DFT results

[GGA-PBEsol] rhombohedral Al2N5Sc2Y (#160): lattice constant a = 3.114 Å, lattice constant c = 38.05 Å
[Stillinger-Weber (force field)] rhombohedral Cd5S4Te (#160): shear modulus (Hill average) = 34.67 GPa, Young's modulus (Hill average) = 86.72 GPa, elastic constant C11 = 106.9 GPa, elastic constant C12 = 35.27 GPa, elastic constant C13 = 31.74 GPa, elastic constant C33 = 110.3 GPa
[GGA-PBE] cubic AgCsF6GaK (#216): bulk modulus = 44 GPa
[rVV10] hexagonal MoNbS4 (#187), neutral oxygen interstitial, +3% biaxial strain in the (0001) plane, 24-atom supercell: density of states within about 0.4 eV of the Fermi level = 0.304 states/eV per atom